{"compound": "Hf/C co-substituted wurtzite Al0.67Sc0.33N (2.08% of cation sites Hf, 2.08% of anion sites C)", "system": "fully relaxed, single Al31Sc16HfCN47 SQS", "method": "GGA-PBEsol", "remark": "not checked against measurements", "lattice constant a [Å]": 3.292, "unit-cell edge c [Å]": 4.940}
{"compound": "rock salt AlN with Y on 25% of the cation sites", "system": "stress-free, one quasi-random Al36Y12N48 cell", "method": "r²SCAN+rVV10", "remark": "not checked against measurements", "lattice constant a [Å]": 4.334}